Computed values

r2SCAN+rVV10 gives Sc-doped layered hexagonal AlN (20.8% of cation sites, layers held flat) (σ = 0, single SQS configuration, Al38Sc10N48) a unit-cell volume per cation site of 20.90 Å3 and a unit-cell c/a ratio of 1.255.
r2SCAN + transition-state theory with r2SCAN vibrations predicts that HfSi (hafnium monosilicide) in Pnma, #62 (off-stoichiometric, +0.2 at.% Hf) (remark: this method missed its lab check on diffusion in compounds; a lower path may exist) has an activation energy for net-transport (non-tracer) diffusion of Hf along the c axis at 300 °C of 3.53 eV, a lg D of Hf parallel to c at 100 °C, mass-transport diffusivity rather than tracer diffusivity, D in cm² s⁻¹ of -51.7, a lg D of Hf parallel to c at 300 °C, mass-transport diffusivity rather than tracer diffusivity, D in cm² s⁻¹ of -34.9, a lg D of Hf parallel to c at 400 °C, mass-transport diffusivity rather than tracer diffusivity, D in cm² s⁻¹ of -30.3, a D0 of Hf for net transport (not tracer), ∥ c of 0.0002 cm²/s and a ΔV* for Hf diffusion ∥ c (net transport, not tracer) of 0.64 atomic volumes.
r2SCAN + T-matrix and Boltzmann transport gives S_Ge in Ge (germanium) (q = +1, 1 unpaired spin, defect density 1e20 cm⁻³, without phonon-carrier scattering) (remark: this method missed its lab check on dopants that give free carriers; leaves out scattering by the defect's spin or reorientation; sensitive to a small gap between the defect's levels) a κ_lat at 300 K with boundary scattering (L = 20 nm) of 6.71 W m⁻¹ K⁻¹, a κ_lat at 300 K with boundary scattering (L = 100 nm) of 12.1 W m⁻¹ K⁻¹ and a κ_lat at 300 K with boundary scattering (L = 1000 nm) of 18.2 W m⁻¹ K⁻¹.
HISS gives an unbroken, regular Si-O bond in the vicinity of the a-SiO2-on-a-InGaZnO4 interface (model no. 2) (2.1 Å into the amorphous SiO2 from interface 1, total charge 0, reaction: Si-O + H2 → Si-H + H-O) (remark: one path at one site in one model; may include a change elsewhere in the stack; not checked against measurements) a back-reaction barrier, Eb,rev of 0.90 eV.